HfSc2S4 (Cmmm, orthorhombic)
functional: DFT (PBEsol)
total magnetic moment per atom: 0.00 μB per atom

Mo3Lu2O12 (C2/c, monoclinic)
functional: r2SCAN meta-GGA
total magnetic moment per atom: 0.00 μB per atom

BaSr16Bi7Sc7WO48 (P-1)
functional: HSE06 hybrid DFT
total magnetic moment per atom: 0.00 μB per atom

Na2CaTaAs3 (Pnma)
functional: r2SCAN meta-GGA
total magnetic moment per atom: 0.00 μB per atom

HfSc2N3 (Immm, orthorhombic)
functional: r2SCAN meta-GGA
total magnetic moment per atom: 0.00 μB per atom

Ti2Si2O7 (C2/m, monoclinic)
functional: r²SCAN+U
total magnetic moment per atom: 0.00 μB per atom

TiScN2 (P4/nmm, tetragonal)
functional: r2SCAN meta-GGA
total magnetic moment per atom: 0.00 μB per atom

BeIr2SrB (C2/c, monoclinic)
functional: r2SCAN meta-GGA
total magnetic moment per atom: 0.00 μB per atom

RuTiTe (F-43m, cubic)
functional: DFT (PBEsol)
total magnetic moment per atom: 0.00 μB per atom

NaSc5Ir4Ag2 (P4/nmm)
functional: r2SCAN meta-GGA
total magnetic moment per atom: 0.00 μB per atom

Bi2Cs4O5 (P21/m, monoclinic)
functional: r²SCAN+rVV10
total magnetic moment per atom: 0.00 μB per atom

TlSe-type InTlS2 (I4/mcm, tetragonal)
functional: HSE06 hybrid DFT
total magnetic moment per atom: 0.00 μB per atom